Compound, Space group, Theory, Result
monoclinic CmPO4, No. 14, r2SCAN, formation energy -3.16 eV/atom
tetragonal Ta4CoGe, No. 124, r2SCAN, mean Bader charge (Ta) 0.67 e; mean Bader charge (Co) -1.45 e; mean Bader charge (Ge) -1.25 e
hexagonal Sc6ZnP2, No. 189, r2SCAN, volume 19.6 Å³/atom
orthorhombic BaHoCo4O7, No. 36, r2SCAN+U shifted to the HSE06 gap, refractive index at 589 nm (along a) 2.23; refractive index at 589 nm (along b) 2.25; refractive index at 589 nm (along c) 2.29
orthorhombic La3Zn2Si3, No. 63, r2SCAN, wavelength (dip in reflectance) 460 nm; reflectance (dip in reflectance) 43 %
orthorhombic CaTi3O7, No. 62, r2SCAN, bulk modulus 47 GPa
monoclinic Ca2Rh3Si5, No. 15, r2SCAN, mean interband ε2 from 800 to 2500 nm 37
monoclinic RbCr2HfO8, No. 12, r2SCAN+U, field gradient Vzz (Rb) -2.96 ×10²¹ V/m²; field gradient's asymmetry (Rb) 0.06; quadrupole coupling size (Rb) 9.54 MHz; highest NQR line (Rb) 4.77 MHz; field gradient Vzz (Cr) 2.70 ×10²¹ V/m²; field gradient's asymmetry (Cr) 0.09
cubic ScMg2Pd, No. 216, r2SCAN, nearest neighbours (Mg–Mg) 2.90 Å; nearest neighbours (Sc–Mg) 2.90 Å; nearest neighbours (Sc–Pd) 2.90 Å
Sc5CN4, I4/m, r2SCAN, states at the Fermi level 0.28 per eV per atom
triclinic C11H18CdO10, No. 2, HSE06, calculated least direct gap 4.97 eV; calculated band gap with spin-orbit coupling 4.93 eV
monoclinic Ca8Ru3N8, No. 12, r2SCAN, energy above hull 52 meV/atom; cohesive energy 4.69 eV/atom; density 3.92 g/cm³